Relaxed structures from a DFT study of the reaction Ge-Se + H2O → Ge-OH + H-Se of one molecule with one Ge-Se bond in amorphous GeSe2

They can include metastable forms, forms that only their symmetry keeps from distorting, and reference structures, such as a clean host or a free molecule. Many lattices were held, and may come from another functional. Learned potentials proposed many of the starting structures, and made any amorphous part.

A cell of the film after the gas was taken out (34 Ge and 68 Se atoms), relaxed in r2SCAN+rVV10:
102
Lattice="14.4029 -0.4137 -0.1666 -0.4284 14.7986 0.2895 -0.1702 0.2859 14.8278" pbc="T T T"
Ge 5.502 6.85 0.23
Se 5.333 4.465 0.495
Se 8.893 5.407 0.461
Se 9.073 12.666 0.802
Se 0.673 12.634 0.915
Se 9.637 1.877 0.977
Se 5.667 11.362 1.086
Ge 6.895 13.362 1.324
Se 12.725 5.024 1.432
Ge 3.389 8.156 1.956
Se 13.532 8.883 2.111
Se 5.663 7.715 2.463
Se 0.703 1.416 2.572
Se 1.85 6.481 2.603
Ge 5.068 4.301 2.857
Ge 12.534 6.874 2.902
Se 7.429 -0.135 3.022
Se 2.56 10.08 3.004
Se 11.627 -0.263 3.073
Ge 4.447 11.5 3.108
Se 4.557 1.962 3.165
Se 3.399 13.602 3.216
Se 7.16 4.704 3.916
Se 10.414 7.198 3.97
Ge 2.315 2.024 4.127
Ge 3.282 5.433 4.125
Ge 13.828 -0.149 4.27
Se -0.251 12.692 4.308
Se 13.815 6.421 4.867
Se 5.975 10.997 4.858
Ge 10.409 0.004 5.035
Ge 1.873 13.288 5.065
Se 9.337 2.177 5.245
Se 11.384 3.445 5.21
Ge 6.698 13.225 5.188
Ge 6.367 1.747 5.346
Se 1.872 4.005 5.332
Se 4.351 6.818 5.712
Ge 11.897 7.435 5.839
Se 2.3 0.557 5.979
Ge 6.118 5.202 6.011
Se 12.047 9.803 5.984
Se 8.875 12.814 6.018
Se 1.536 9.954 6.632
Se 5.294 14.398 6.682
Se 12.145 0.327 6.793
Se 2.78 11.919 6.824
Se 5.37 3.201 7.033
Se 7.912 6.323 7.087
Ge 11.753 4.13 7.483
Ge 13.869 10.162 7.496
Se 13.954 3.377 7.943
Se 11.464 6.459 7.946
Se 5.077 8.977 8.118
Se 1.664 6.745 8.163
Se -0.2 12.883 8.212
Ge 12.04 13.153 8.623
Se 10.456 11.45 8.695
Ge 10.783 0.971 8.757
Ge 6.73 7.383 8.841
Se 8.616 0.067 8.903
Se 6.653 11.472 9.025
Se 10.242 3.242 9.079
Ge 3.616 7.538 9.318
Se 13.309 9.117 9.55
Ge 8.615 12.601 9.747
Se 2.386 0.239 9.979
Se 5.235 5.909 9.961
Ge 0.553 7.852 9.975
Se 8.553 8.279 10.076
Se 12.352 -0.142 10.174
Se 2.45 4.04 10.226
Ge 0.103 4.348 10.373
Se 5.984 0.037 10.845
Ge 7.307 10.142 10.91
Se 13.673 5.923 11.136
Se 2.502 8.688 11.052
Ge 1.867 2.069 11.426
Se 14.049 2.279 11.854
Se 8.613 11.811 11.992
Ge 3.389 14.524 12.095
Se 9.53 0.475 12.314
Se -0.427 13.467 12.317
Se 5.598 9.365 12.354
Se 7.184 3.387 12.479
Ge 7.215 1 12.623
Se 3.319 12.257 12.822
Se 10.996 4.268 12.884
Se 3.126 1.411 13.327
Se 6.986 7.667 13.424
Se 11.321 7.997 13.486
Se 0.428 9.802 13.487
Ge 1.072 12.117 13.572
Ge 8.981 3.671 14.015
Ge 12.958 13.028 14.309
Se 3.295 8.208 14.422
Se 11.369 11.283 14.383
Ge 10.165 0.247 14.584
Ge 11.02 5.933 14.575
Ge 12.833 9.435 14.643
Se 12.543 0.349 14.654
Se 6.106 0.627 14.674
